DFT results

compound & case & theory & remark & 0 K thermochemical threshold energy [eV] \\
\hline
gas-phase electron-impact dissociative ionization e + Ta(GeH$_{3}$)Cl$_{4}$ → Ta(GeH$_{3}$)Cl$_{3}$⁺ + Cl + 2e & - & B2GP-PLYP-D3(BJ)//ωB97X-D3(BJ) & not checked against measurements & 10.96 \\
gas-phase dissociative electron attachment e⁻ + Ta(NtBu)H3 → Ta(NtBu)H2⁻ + H & - & PBE0-D3(BJ)//ωB97X-D3(BJ) & not checked against measurements; a ground state's spin is unsure & 2.45 \\
the gas-phase dissociative ionization e⁻ + C2H3F → CHF=CH⁺ (rearranged) + H + 2 e⁻ & parent molecule: fluoroethylene & PBE0-D3(BJ)//ωB97X-D3(BJ) & - & 13.44 \\
the gas-phase dissociative electron attachment e⁻ + MnCpF → MnF⁻ + Cp & - & PBE0-D3(BJ)//ωB97X-D3(BJ) & not checked against measurements & 2.15 \\
dissociative electron attachment to gas-phase GaF(OH) forming OH⁻ and GaF & - & PBE0-D3(BJ)//ωB97X-D3(BJ) & not checked against measurements & 0.31 \\
gas-phase electron-impact dissociative ionization e + CrO$_{2}$F$_{2}$ → CrOF$_{2}$⁺ + O + 2e & - & r2SCAN-D4//ωB97X-D3(BJ) & not checked against measurements; the double hybrid and the other functionals disagree & 15.52 \\
the gas-phase dissociative electron attachment e⁻ + Hf(NMe2)(OMe) → Hf(NMe2) + OCH3⁻ & - & r2SCAN-D4//ωB97X-D3(BJ) & not checked against measurements & 3.47 \\
electron-induced dipolar dissociation of gaseous B(GeH$_{3}$)Cl$_{2}$ into BCl$_{2}$⁺ and GeH$_{3}$⁻ & - & B2GP-PLYP-D3(BJ)//ωB97X-D3(BJ) & not checked against measurements & 9.24 \\
the gas-phase ion-pair formation e⁻ + Rh(NH2)(OAc)2 → Rh(OAc)2⁺ + NH2⁻ + e⁻ & - & B2GP-PLYP-D3(BJ)//ωB97X-D3(BJ) & not checked against measurements; a ground state's spin is unsure & 9.86 \\
reaction PtCl2(CO)2(g) + e⁻ → PtCl(CO)2⁺(g) + Cl⁻(g) + e⁻ & - & r2SCAN-D4//ωB97X-D3(BJ) & not checked against measurements & 8.31 \\
gas-phase DEA reaction AlH(PH$_{3}$) + e⁻ → Al(PH$_{3}$)⁻ + H & - & PBE0-D3(BJ)//ωB97X-D3(BJ) & not checked against measurements & 2.24 \\
gas-phase ion-pair formation e⁻ + SnCl2(thf) → SnCl2⁻ + THF⁺ + e⁻ & thf: tetrahydrofuran & ωB97M-V//ωB97X-D3(BJ) & not checked against measurements & 8.52 \\